DFT results

With r2SCAN meta-GGA, we obtain for Er2RuIn (space group No. 123) an interband ε_2 averaged over 800–2500 nm of 22. With r2SCAN meta-GGA, we obtain for Ba3Ni2Zn (space group No. 62) a number of electrons in occupied 5p states per Ba atom of 6.0, a centroid of the occupied Ba 5p PDOS (E_F = 0) of -14.11 eV, a number of electrons in occupied 3d states per Ni atom of 9.2, a centroid of the occupied Ni 3d PDOS (E_F = 0) of -1.26 eV, a number of electrons in occupied 3d states per Zn atom of 10 and a centroid of the occupied Zn 3d PDOS (E_F = 0) of -7.30 eV. Calculations on KTbO2 (space group No. 166) with r2SCAN meta-GGA yield a mean atomic volume of 16.2 Å³ per atom. With r2SCAN meta-GGA, we obtain for BaSn3 (space group No. 194) an electric field gradient (EFG) V_zz at barium nuclei of 1.97 ×10²¹ V/m², a Ba-site field-gradient asymmetry parameter of 0.00, a Ba NQCC (absolute value) of 11.2 MHz, a highest-frequency Ba NQR line of 5.62 MHz, an electric field gradient (EFG) V_zz at tin nuclei of 7.81 ×10²¹ V/m² and a Sn-site field-gradient asymmetry parameter of 0.16. With r2SCAN meta-GGA, we obtain for K4Ru(NO2)6 (space group R-3) a first-order pressure coefficient of the electronic gap of -10.9 meV/GPa, a calculated derivative of the band gap with respect to ln V of 0.22 eV, a calculated rate of change of the minimum vertical gap with the natural logarithm of volume of 0.22 eV and a modulus of hydrostatic compression of 19.9 GPa. Calculations on In2ZrI4Cl2 (space group No. 12) with r2SCAN+rVV10 yield a hole density-of-states effective mass of 3.2 m_0, an effective density of states for holes at room temperature of 1.5e+20 per cm³ and an E(VB) − E(VB−1) of 0.15 eV. With r2SCAN+rVV10, we obtain for NaInBr2 (space group Fd-3m) an In NQCC (absolute value) of 20.7 MHz, a highest-frequency In NQR line of 3.46 MHz, an electric field gradient (EFG) V_zz at bromine nuclei of -0.37 ×10²¹ V/m², a Br-site field-gradient asymmetry parameter of 0.00, a Br NQCC (absolute value) of 2.76 MHz and a highest-frequency Br NQR line of 1.38 MHz. Calculations on La2Zn6In (space group P-3m1) with r2SCAN meta-GGA yield a real part ε_1 of the complex permittivity for 633 nm light of -8.3 and an imaginary part of the dielectric function at 633 nm of 21.